First-principles data

Task: estimate the detailed balance with unit sticking on rev-vdW-DF2 result for N2 adsorbed on Mo(321) (remark: this method missed its lab check on binding energies).
Answer: lg(k_des/s⁻¹) at T = 200 °C -3.3, lg(k_des/s⁻¹) at T = 300 °C 0.2 and lg(k_des/s⁻¹) at T = 400 °C 2.6